Calculated properties

According to BEEF-vdW on rescaled rev-vdW-DF2 geometries, one tin atom incorporated on the molybdenum sublattice of tetragonal MoSi2 at 3.1 Å below the silicon-terminated (112) face (remark: the same calculation in rev-vdW-DF2 missed its lab check on pure metals; metastable, as a structure with a displaced host atom lies lower) has a ΔE_sub for host + α-Sn(s) → Sn-substituted host + Mo(s) of 4.35 eV and a ΔE_seg (this site minus the equivalent site at 5.0 Å depth) of -0.73 eV.